We ran r2SCAN+rVV10 on a neutral missing F atom (VF) (site 3 of 3) in GaCrInF6 in C2 (supercell size: 27 atoms, reference: pure elements) (remark: doubtful: it includes the strain energy of another functional's geometry) and found that its defect formation energy is 4.61 eV. When a (110)-oriented film of CrTa3 (film thickness ~9 Å) is calculated with r²SCAN, the D(E) averaged from about 0.2 eV below to about 0.2 eV above E_F is 0.964 states/eV per atom.